First-principles data

Within r2SCAN-D4//ωB97X-D3(BJ), the gas-phase dissociative ionization e⁻ + HNEt2 → NHEt + C2H5⁺ + 2 e⁻ (parent molecule: diethylamine) is found to have a reaction threshold energy from thermochemistry at 0 K of 11.34 eV.